DFT results

We ran r2SCAN on tetragonal ZrMg2Sc3 (space group P4/mmm) (remark: metallic, and in good metals electrons carry most of the heat) and found that its B/G ratio is 1.70, its longitudinal wave speed cL is 5.61 km/s, its sound velocity vT (shear mode) is 3.22 km/s, its vm is 3.58 km/s, its Debye characteristic temperature is 371 K and its κ_min is 0.81 W m-1 K-1.
We ran r2SCAN on tetragonal Nb2TaSi2 (space group P4/mbm) (remark: metallic, and in good metals electrons carry most of the heat) and found that its electronic heat conductivity λe at 300 K by the Wiedemann–Franz–Lorenz law is 16 W m-1 K-1, its B/G ratio is 1.66, its longitudinal wave speed cL is 6.53 km/s, its sound velocity vT (shear mode) is 3.78 km/s, its vm is 4.19 km/s, its Debye characteristic temperature is 498 K and its κ_min is 1.2 W m-1 K-1.
When tetragonal CoTi4Ge (space group P4/mcc) is calculated with r2SCAN, the n(Ge 4p) per atom summed over filled states is 3.2 and the Ge 4p-band center vs. EF (occupied states) is -3.34 eV.
We ran r2SCAN on Ba3As2O6 (space group P-1) and found that its hole effective mass along a direction 11° from [111] is 7.7 m₀, its hole effective mass along a direction 9° from [01−1] is 12 m₀ and its hole effective mass at 12° from the a axis is 27 m₀.